| crystal | space group | system | theory | remark | result | expt. |
|---|---|---|---|---|---|---|
| ordered ZrW<sub>0.5</sub>Mo<sub>0.5</sub> | P4mm | - | r2SCAN-L | doubtful: it includes the strain energy of another functional's geometry | E<sub>f</sub> 0.04 eV per atom | - |
| SrCu | R-3m | - | HSE06 | - | atomic volume 32.3 A^3/atom | - |
| La<sub>2</sub>SSeH<sub>2</sub> | P-3m1 | - | PBEsol | - | computed bandgap 1.87 eV | - |
| ZrTaNb<sub>2</sub>N<sub>4</sub> | P3m1 | - | PBEsol | - | intrinsic resistivity at 300 K 23.4 micro-ohm cm | - |
| Sr<sub>2</sub>MgAl | R3m | - | r2SCAN | - | ρ 2.362 g/cm³; ⟨d<sub>NN</sub>⟩ 3.164 Å; unit-cell parameter a 4.916 Å; c-axis lattice parameter 22.83 Å; average Al-site bond length (3 nearest neighbors) 2.838 Å | - |
| HgZn<sub>4</sub>S<sub>4</sub>Se | R3m | - | HISS | - | computed bandgap 1.51 eV | - |
| K<sub>2</sub>CdF<sub>6</sub> | Fm-3m | - | r2SCAN | - | E<sub>f</sub> -2.07 eV per atom | - |
| PdRhIn2 | P4/mmm | - | r2SCAN | - | ρ<sub>0λ</sub> within the basal plane 13.09 10⁻¹⁶ Ω m²; product of resistivity and electron mean free path along the c direction 8.725 10⁻¹⁶ Ω m² | - |
| Nb<sub>3</sub>C<sub>2</sub> | P4/mbm | - | r2SCAN | - | E<sub>f</sub> -0.29 eV per atom | - |
| Ti6C3N2 | C2/m | - | vdW-DF2 | - | atomic volume 11.4 A^3/atom | - |
| CaSn<sub>2</sub>Se<sub>3</sub> | P-3m1 | - | MS0 | - | directional harmonic mean hole mass ⟨1/m<sub>h</sub>*⟩⁻¹ 0.167 mₑ | - |
| Cu<sub>6</sub>SnWSe<sub>4</sub>S<sub>4</sub> | Imm2 | - | B3LYP+SOC | - | computed bandgap 1.52 eV | - |
| Ni<sub>2</sub>CuMg<sub>3</sub> | P-3m1 | - | mBEEF | - | atomic volume 14.1 A^3/atom | - |
| Ca2YAuO6 | Fm-3m | - | PBEsol | - | E<sub>f</sub> -2.01 eV per atom | - |
| CuAgCoBr4 | I-4 | +1.5% uniaxial strain along [110] | CHGNet 0.3.0 (machine-learned potential) | - | atomic volume 28.8 A^3/atom | - |
| In<sub>3</sub>SeS | P2/m | - | PBEsol | - | electronic DOS in a window of about ±0.2 eV centered on the Fermi energy 0.249 states/eV per atom | - |
| Cd4HgS5 | I-4m2 | - | r2SCAN | - | conduction-band effective mass 0.13 mₑ | - |
| HfMoSe₄ | C2/m | - | OFR2 | - | total magnetic moment per atom 0.00 μB per atom | - |
| K<sub>3</sub>Ag<sub>3</sub>Sb<sub>2</sub> | R-3m | - | PBEsol+D3 | doubtful | directional harmonic mean hole mass ⟨1/m<sub>h</sub>*⟩⁻¹ 0.617 mₑ | - |
| CsLiCu<sub>2</sub>Br<sub>4</sub> | I222 | - | PBEsol | - | lowest Γ-point phonon frequency excluding acoustic modes (imaginary reported as negative) 14.77 cm-1; direction-averaged optical dielectric constant 3.350; polarization-averaged long-wavelength refractive index 1.830 | - |
| SrTaNO<sub>2</sub> | P4mm | - | DD-r2SCANH | - | computed E<sub>g</sub>^dir 3.193 eV | SrTaNO2 (perovskite, I4/mcm): optical gap = 2.1 eV (powder, 298 K, diffuse reflectance onset) |
| CdAs<sub>2</sub> | I4<sub>1</sub>22 | - | PET-OMAD-S (machine-learned potential) | - | Hill shear modulus 18.70 GPa; Hill-averaged Young's modulus 48.74 GPa; single-crystal elastic constant C11 46.81 GPa; single-crystal elastic constant C12 33.77 GPa; single-crystal elastic constant C13 35.67 GPa; single-crystal elastic constant C33 80.58 GPa | - |
| HfRh<sub>2</sub>Zn | Fm-3m | - | SCAN+rVV10 | - | electronic DOS in a window of about ±0.2 eV centered on the Fermi energy 0.140 states/eV per atom | - |
| AuInGe<sub>2</sub>O<sub>6</sub> | R3 | - | r2SCAN | - | atomic volume 10.7 A^3/atom | - |
| Pb<sub>3</sub>ZnS<sub>3</sub>Te | Pm | - | HSE06 | - | conduction-band effective mass 0.60 mₑ | - |
| CdBe<sub>4</sub>S<sub>2</sub>Se<sub>3</sub> | Imm2 | +3% uniaxial strain along [010] | PBEsol | - | elastic strain energy 5.400 meV per atom; uniaxial stress (tension positive) 3.214 GPa | - |
| tetragonal CHN | I4mm | at 1.5 GPa | r2SCAN+D3(BJ) | without LO-TO splitting | highest phonon wavenumber at q = 0 (without LO–TO splitting) 3192 cm-1 | - |
| BaGaSb | P3m1 | - | HSE06 | - | computed E<sub>g</sub>^dir 0.869 eV | - |
| KSnH | Ama2 | - | revTPSS | - | directional harmonic mean hole mass ⟨1/m<sub>h</sub>*⟩⁻¹ 0.418 mₑ | - |
| InGa<sub>2</sub>Al<sub>2</sub>As<sub>5</sub> | Imm2 | - | PBE0 | - | computed bandgap 2.23 eV | - |
| LiZrIrNi | F-43m | - | r2SCAN | - | ρ 9.845 g/cm³; ⟨d<sub>NN</sub>⟩ 2.674 Å; unit-cell parameter a 6.175 Å; average Li-site bond length (8 nearest neighbors) 2.674 Å | - |
| In<sub>2</sub>AlGa<sub>3</sub>N<sub>6</sub> | P1 | - | r2SCAN | - | lowest Γ-point phonon frequency excluding acoustic modes (imaginary reported as negative) 109.1 cm-1; direction-averaged optical dielectric constant 5.938; polarization-averaged long-wavelength refractive index 2.437 | - |